Ta-V-Re compound TaVRe (space group Imma), on the lattice of HfVRe | DFT-LDA | density of electronic states g(E) within roughly 0.2 eV on either side of the Fermi level: 0.961 states/eV per atom
HgSnSTe (space group R3m) | GGA-PBE | cell volume per atom: 26.8 Å^3/atom
Li2TaNbO6 (space group C2/m) | DFT-LDA (remark: doubtful: it includes the strain energy of another functional's geometry) | E_f: -2.96 eV per atom
Fe-Rh-Pt-Al compound FeRhPtAl (space group Pmmm), +3% uniaxial strain along [010] | DFT-LDA | density of electronic states g(E) within roughly 0.2 eV on either side of the Fermi level: 1.003 states/eV per atom | avg. Fermi velocity v_F: 2.497 10⁵ m/s | spin polarization near the Fermi level: -76.43 % | largest on-site spin moment: 2.855 μ_B